Task: estimate the DFT-r2SCAN result for a (111)-oriented slab of PdIn2 (thickness of about 7 Å, with substitution of the outermost In by Al) (remark: doubtful).
Answer: DOS near EF (about ±0.2 eV) 0.395 states/eV per atom

Task: estimate the MACE-MPA-0 (machine-learned potential) result for a neutral Pt-on-Al antisite defect in MgPt2Al (P4/mmm) (32-atom host supercell, chemical potentials taken from the elemental phases).
Answer: defect formation enthalpy ΔHf 1.89 eV

Task: estimate the DFT-r2SCAN result for the (100) surface of VNbO4 (Cmm2) (9.9 Å thick) (remark: doubtful: the cell isn't fully relaxed).
Answer: DOS near EF (about ±0.2 eV) 0.295 states/eV per atom, degree of spin polarisation around EF 98.17 % and largest local magnetic moment (spin contribution) 1.935 μB

Q: What does PBEsol+D3(BJ) give for Ca8As5S (I-4)?
A: The DOS near EF (about ±0.4 eV) is 0.483 states/eV per atom.

Task: estimate the DFT-HSE06 result for Rb2VSe5 (C2) (remark: not the ground state).
Answer: magnetic moment per atom 0.12 μB/atom

Task: estimate the DFT-r2SCAN result for Y at the Sc position (6-fold site) in Sc8C3NS3 (R-3m) (site fraction 1/16).
Answer: a 6.844 angstrom, unit-cell parameter c 17.67 angstrom, average of the 6 shortest interatomic distances from the doping site 2.538 angstrom and volume change per atom 1.907 %

Task: estimate the DFT-r2SCAN result for Si at the P position in KMoPO5Cl (P4/nmm) (site fraction 1/4).
Answer: substitution energy E_sub -0.91 eV

Task: estimate the DFT-HSE06 result for the (110) surface of CdSbO2Cl (P21/m) (9.9 Å film).
Answer: VBM depth below vacuum 6.95 eV

Task: estimate the DFT-HSE06 result for the (110) surface of TaRh2Ga (P4/mmm) (4.1 Å thick).
Answer: DOS near EF (about ±0.2 eV) 0.567 states/eV per atom

Task: estimate the OFR2 result for Ir2RhGa6 (P-3m1).
Answer: DOS near EF (about ±0.4 eV) 0.422 states/eV per atom

Q: What does DFT-PBEsol give for W at the Pt position in PtCu3 (Pm-3m) (site fraction 1/8)?
A: The substitution energy E_sub is 2.44 eV.

Q: What does DFT-PBEsol give for W at the Ta position in K3ScTa2O9 (P-3m1) (W doping level: 16.7%)?
A: The DOS near EF (about ±0.4 eV) is 0.505 states/eV per atom.

Task: estimate the r²SCAN+rVV10+SOC result for a neutral Pb-on-Se antisite defect (site 2 of 2) in Pb8S5Se3 (P-1) (32-atom host supercell, chemical potentials taken from the elemental phases) (remark: doubtful: it includes the strain energy of another functional's geometry).
Answer: defect formation enthalpy ΔHf 2.48 eV

Q: What does r²SCAN+rVV10 give for Ti6CoCu (I4/mmm)?
A: The formation energy is -0.09 eV per atom.

Q: What does DFT-r2SCAN give for Sn at the Zr position in Zr3Ag3S8 (R-3m) (site fraction 1/6) (remark: doubtful: the cells may differ in a second way, such as a distortion that only some of them made, so their differences needn't come from the stated change)?
A: The DOS near EF (about ±0.4 eV) is 0.221 states/eV per atom.

Q: What does HSE06+D3(BJ) give for Sb at the S position in 1T-TiS2 (site fraction 1/18)?
A: The theoretical electronic gap between occupied and empty levels is 0.000 eV.